1. Nb2CoNi3 [P63/mmc]: GGA-PBEsol density of states N(E) averaged over approximately E_F ± 0.4 eV 1.397 states/eV per atom, spin polarisation of the electronic states near the Fermi level -1.32 %, Hill shear modulus 100.6 GPa, VRH Young's modulus 264.0 GPa, elastic constant C11 372.4 GPa, elastic constant C12 181.3 GPa